Computed values

[hybrid DFT (HSE06)] ferroelectric lithium niobate (R3c, no. 161), W interstitial defect, with the pure elements as reservoirs (remark: a lower state may be missing; an unsure finite-size correction; the guest may have taken a host atom's site; a hybrid suits this metal reservoir poorly; not checked against measurements): formation energy with the Fermi level at midgap = -3.26 eV, defect charge state q (E_F at midgap) = 6 e, E_f(q = +6, E_F = E_VBM) = -18.95 eV